Computed values

According to r²SCAN, In$_{4}$HgPd [Imma, No. 74] has a volume of 24.3 Å³ per atom.

At the PET-OMat-S (machine-learned potential) level, Ni$_{3}$Pd$_{2}$Fe$_{2}$ [C2/m, No. 12] shows a volume of 12.0 Å³ per atom.

At the SevenNet-0 (machine-learned potential) level, Cu$_{4}$Al$_{3}$ [I4/mmm, No. 139] (-0.5% [001] uniaxial strain) shows a volume of 13.1 Å³ per atom.

According to SevenNet-0 (machine-learned potential), ordered Ge$_{0.5}$Si$_{3.5}$C [Imm2, No. 44] has a volume of 15.6 Å³ per atom.